DFT results

Be2 Cd2 S1 Se3 in Cm, no. 8 by WC -> conduction-band effective mass 0.16 mₑ
Cd7 S3 Se1 Te3 in R3m, no. 160 by hybrid DFT (HSE06) -> conduction-band effective mass 0.13 mₑ
As1 In2 P1 in P3m1, no. 156, -2.4% (0001) biaxial strain by SevenNet-0 (machine-learned potential) -> strain-induced change in total energy 10.47 meV/atom, avg. in-plane stress (+ = tension) -2.548 GPa
Ta3NbPd8 in C2/m by DFT (r2SCAN) -> theoretical band gap 0.00 eV
B2 Ga1 In1 N4 in I-42m, no. 121 by PET-OMAD-S (machine-learned potential) -> cell volume per atom 9.1 Å3/atom
B1 Er1 Pt1 Rh2 in P4/mmm, no. 123 by PET-OMat-S (machine-learned potential) -> frequency of the lowest Γ-point optical mode (negative values denote imaginary frequencies) 84.85 1/cm
AsSeI in P21/m by rVV10 -> formation energy -0.35 eV/atom
InGa4PAs4 in Cm by hybrid DFT (HSE06) -> cell volume per atom 23.4 Å3/atom
Ni3 Si1 Zn2 in R-3m, no. 166 by DFT-LDA -> density of states within about 0.2 eV of the Fermi energy 0.340 states/eV per atom
Ga1 Ge1 K1 S3 Se1 in P1, no. 1 by PET-OMat-S+D3(BJ) (machine-learned potential) -> formation energy -0.75 eV/atom
Ge1 Mg1 Se4 Zn1 in I-4, no. 82 by DFT (r2SCAN) -> bulk modulus B 38 GPa
Ti2S3Se in C2/m by rVV10 -> cell volume per atom 20.4 Å3/atom
Co5 Cu1 in P-62m, no. 189 by DFT (r2SCAN) -> formation energy 0.05 eV/atom
Co4Ni2Al3In3 in I4/mmm by DFT (r2SCAN) -> formation energy -0.17 eV/atom
Te2 Zr1 in P21/m, no. 11 by DFT (r2SCAN) -> cell volume per atom 29.7 Å3/atom
Al1 Nb1 O6 Pb2 in Pmm2, no. 25 by OFR2 (remark: doubtful: it includes the strain energy of another functional's geometry) -> formation energy -2.25 eV/atom